First-principles data

| Formula | Case | Functional | Remark | ¹⁷O C_Q [MHz] |
|---|---|---|---|---|
| a-InGaZnO₄ model prepared by cooling at 3 K/ps | O atom (bonded to 2 In and 2 Ga; 3.70 Å from the defect) at an O vacancy (charge 0; the missing O was bonded to 3 Ga; nearest metals Ga at 1.7 Å, Ga at 1.9 Å, Ga at 2.4 Å, Ga at 2.8 Å and Zn at 3.3 Å) | HSE06 on r2SCAN geometries | such values missed their lab check; a learned potential made the glass | 3.32 |